Computed values

a-Al2O3/a-InGaZn4O7 stack, Zn atom (bonded to 3 O at 1.97 to 2.16 Å and 1 Zn at 2.81 Å; 1.8 Å from the defect's centre; 2.9 Å into the amorphous InGaZn4O7 from the interface) at an O vacancy (charge 0; 2.2 Å into the amorphous InGaZn4O7 from the interface) in a stack; r2SCAN ΔSCF on HSE06 geometries (remark: atoms' shifts narrowly missed their lab check; one small model of the interface); core-level Zn 2p binding-energy shift (relative to the mean line inside the amorphous InGaZn4O7 without the defect): 0.54 eV